DFT results

HSE06 on r2SCAN geometries gives an O atom (bonded to 1 In, 1 Ga and 2 Zn; 3.28 Å from the defect) at an O vacancy (charge 0; the missing O was bonded to 1 In, 1 Ga and 1 Zn; nearest metals Ga at 1.8 Å, In at 2.1 Å, Zn at 2.4 Å, Ga at 2.8 Å and Ga at 3.2 Å) in non-crystalline InGaZnO₄ (remark: such values missed their lab check; a learned potential made the glass; it may ionize in a larger cell) a quadrupole coupling C_Q of ¹⁷O of 1.76 MHz.